DFT results

Task: estimate the HSE06@PBE result for HfO2 [P42/nmc] (-2% biaxial strain in the (110) plane).
Answer: theoretical band-gap energy 6.33 eV
In the lab, unstrained HfO2 (monoclinic, P21/c) shows a band gap of 5.7 eV.

Task: estimate the PBE result for Ga2In2SeTe3 [Fmm2, no. 42].
Answer: lattice parameter a 6.714 Å, lattice constant b 11.96 Å, unit-cell parameter c 12.08 Å, crystallographic density Dx 5.689 g/cm³ and mean nearest-neighbour distance 2.770 Å

Q: What does r²SCAN give for rock-salt titanium(III) nitride [Fm-3m, no. 225] ((110)-plane biaxial strain: +2%)?
A: The average DOS within approximately ±0.2 eV of the Fermi level is 0.413 states/eV per atom and the mean magnitude of the group velocity on the Fermi surface is 7.158 10⁵ m/s.

Q: What does r²SCAN give for Sn2Si3C4Ge [Cm] (+1% biaxial strain in the (001) plane) (remark: doubtful: the k-mesh, or the interpolation on it, may be too coarse)?
A: The distance from germanium to the closest atom in its first coordination shell is 2.265 Å and the d_max from Ge to its first coordination shell is 2.366 Å.